{"formula": "AuKN12", "sg": "C2/c", "xc": "r2SCAN", "electric field gradient (EFG) V_zz at gold nuclei [×10²¹ V/m²]": 18.5, "EFG asymmetry parameter η at the Au site": 0.05}